First-principles data

## tetragonal HfIr₃H (P4/mmm)
r2SCAN meta-GGA results
shear modulus: 185 GPa
elastic modulus (E): 459 GPa

## gadolinium aluminum garnet (Gd₃Al₅O₁₂)
r2SCAN meta-GGA results
shear modulus: 109 GPa
elastic modulus (E): 273 GPa

## hexagonal TiV₂AlC₂ (P6₃/mmc)
r2SCAN meta-GGA results
shear modulus: 150 GPa
elastic modulus (E): 359 GPa

## rhombohedral Mg₂Hg (R3̄m)
r2SCAN meta-GGA results
shear modulus: 20 GPa
elastic modulus (E): 51 GPa

## tetragonal YNi₄Zn₈ (I4/mmm)
r2SCAN meta-GGA results
shear modulus: 53 GPa
elastic modulus (E): 139 GPa

## FeAu2CrO4 (R-3m)
r2SCAN+U results
shear modulus: 56 GPa
elastic modulus (E): 153 GPa

## tetragonal ordered HfSn₀.₅Ge₀.₅O₄ (I4̄2m)
r2SCAN meta-GGA results
shear modulus: 66.4 GPa
elastic modulus (E): 181 GPa

## tetragonal Ti₃Mo₅Rh₂ (P4/mmm)
r2SCAN meta-GGA results
shear modulus: 83 GPa
elastic modulus (E): 221 GPa